Simulation summary

Compound; Space group; System; Method; Remark; Result
Mg2SiO4; P-3m1; In incorporated on the Si sublattice (In(Si)), sublattice concentration 1/6; HSE06; doubtful: it includes the strain energy of another functional's geometry; substitution energy 8.3 eV
HfMoZr6O16; I222; -; SevenNet-l3i5 (machine-learned potential); -; "highest zone-center phonon frequency of the computed cell 758.8 cm⁻¹; E_mix (ref. HfZr3O8 and MoZr3O8, both C222) -1.214 meV atom⁻¹"
TiTaMoRu; F-43m; Bi substituting for Ta, 1 in 8; r2SCAN+D3(BJ)-ATM; -; density of states within about 0.4 eV of the Fermi energy 0.714 states/eV per atom
ZrRuAl(100); Cmcm; 4.1 Å slab; PET-MAD-S 1.6 (machine-learned potential); -; surface energy 2.1 J m-2
Ga6P5Sb; P3m1; neutral Ga on the P site (Ga(P)) (site 1 of 5), supercell size: 48 atoms; r2SCAN+rVV10; -; calculated gap between the highest occupied and lowest unoccupied levels 0.000 eV
MoPd2; I4/mmm; neutral Mo monovacancy (V(Mo)), supercell of 27 atoms, under palladium-rich conditions; HSE06; doubtful: it includes the strain energy of another functional's geometry; E_form 1.4 eV
SrAuSbSe3; P21/m; Na incorporated on the Sr sublattice (Na(Sr)), sublattice concentration 1/4; r2SCAN; -; substitution energy 2.5 eV
ordered In0.5Ga0.5F3(11-20); R-3; 10.3 Å slab; HISS; -; calculated minimum direct band gap 6.837 eV
Nb2AlC MAX phase; P63/mmc; Ge incorporated on the C sublattice (Ge(C)), sublattice concentration 1/8; r2SCAN; -; substitution energy 4.4 eV
TiTaNb2C3; R3m; (11-20) surface, 4.7 Å film; PBEsol; -; E_vac − EF 3.8 eV
MgHfO3; R-3; (10-11) surface, 8.7 Å film; HSE06; -; "avg. NN distance rNN 1.964 Å; height difference between the highest and lowest nuclei in the film 8.060 Å; smallest interatomic separation 1.881 Å"
Sr3B2O6; R-3c; Ge incorporated on the B sublattice (Ge(B)), sublattice concentration 1/8; r2SCAN; -; "net μ_spin per cell 1 Bohr magnetons; highest spin moment of any atom 0.119 Bohr magnetons"